{"formula": "rhombohedral YOF", "sg": "R-3m", "case": "Li_Y", "xc": "r2SCAN with HSE06 band edges", "zero-phonon line for electron capture in charge state 0 [eV]": 4.58}
{"formula": "alpha-TeO₂", "case": "K_Te", "xc": "r2SCAN with HSE06 band edges", "zero-phonon line for electron capture in charge state +1 [eV]": 2.58, "dFC (electron capture, initial charge state +1) [eV]": 1.10, "mean phonon energy ħω for electron capture at q = +1 [meV]": 44, "lower bound on the HR factor for electron capture at charge +1": 25.1, "configuration-coordinate crossing-point barrier for electron capture by the +1 charge state [eV]": 0.50, "PL FWHM (300 K, electron capture, initial charge +1) [eV]": 0.62}
{"formula": "zincblende BN", "case": "Ca_B", "xc": "DD-RSH-CAM", "remark": "not converged with the cell's size; this method missed its lab check on levels", "zero-phonon line for electron capture in charge state 0 [eV]": 4.62, "dFC (electron capture, initial charge state 0) [eV]": 0.78, "mean phonon energy ħω for electron capture at q = 0 [meV]": 117, "lower bound on the HR factor for electron capture at charge 0": 6.6, "configuration-coordinate crossing-point barrier for electron capture by the 0 charge state [eV]": 4.76, "photoluminescence peak energy for radiative recombination of a conduction-band electron with the defect in charge state 0 [eV]": 3.84}
{"formula": "cubic ordered Ga₀.₂₅Al₀.₇₅P", "sg": "P-43m", "case": "Au_Ga, an ordered alloy", "xc": "HSE", "ZPL energy for hole capture by the -2 charge state [eV]": 1.34, "E_rel (h⁺ capture at q = -2) [eV]": 0.19, "average vibrational quantum for hole capture by a center of charge -2 [meV]": 38, "lower-bound Huang-Rhys factor for capture of a hole by the defect with charge -2": 5.1, "classical barrier ΔEb for non-radiative hole capture in the -2 charge state [eV]": 1.71, "PL peak position for radiative hole capture by the -2 charge state [eV]": 1.15}
{"formula": "trigonal Te", "case": "Nᵢ", "xc": "HSE", "remark": "an unsure finite-size correction; a lower state may be missing; this method missed its lab check on levels", "zero-phonon line for electron capture in charge state 0 [eV]": 0.33}
{"formula": "ceria (CeO₂)", "sg": "Fm-3m", "case": "Ir_Ce", "xc": "r2SCAN with HSE06 band edges", "remark": "a charge may not be stable", "ZPL energy for hole capture by the 0 charge state [eV]": 2.24, "E_rel (h⁺ capture at q = 0) [eV]": 1.58, "average vibrational quantum for hole capture by a center of charge 0 [meV]": 21, "lower-bound Huang-Rhys factor for capture of a hole by the defect with charge 0": 76.7, "classical barrier ΔEb for non-radiative hole capture in the 0 charge state [eV]": 0.07}
{"formula": "InAl3P4", "sg": "P-43m", "case": "Cr on In's site, an ordered alloy", "xc": "DD-RSH-CAM", "remark": "this method missed its lab check on levels", "zero-phonon line for electron capture in charge state 0 [eV]": 1.50, "dFC (electron capture, initial charge state 0) [eV]": 0.26, "mean phonon energy ħω for electron capture at q = 0 [meV]": 41, "lower bound on the HR factor for electron capture at charge 0": 6.5, "configuration-coordinate crossing-point barrier for electron capture by the 0 charge state [eV]": 1.45, "photoluminescence peak energy for radiative recombination of a conduction-band electron with the defect in charge state 0 [eV]": 1.23}
{"formula": "tetragonal ordered In₀.₅Al₀.₅P", "sg": "P-4m2", "case": "W_In", "xc": "HSE", "ZPL energy for hole capture by the 0 charge state [eV]": 1.33, "E_rel (h⁺ capture at q = 0) [eV]": 0.22, "average vibrational quantum for hole capture by a center of charge 0 [meV]": 36, "lower-bound Huang-Rhys factor for capture of a hole by the defect with charge 0": 6.2, "classical barrier ΔEb for non-radiative hole capture in the 0 charge state [eV]": 1.37, "PL peak position for radiative hole capture by the 0 charge state [eV]": 1.10}